According to RPA@r2SCAN, NiRhV2 (space group Cmcm) has a ΔH_mix relative to VRh (Cmmm) and VNi (Cmmm) of 0.927 meV/atom.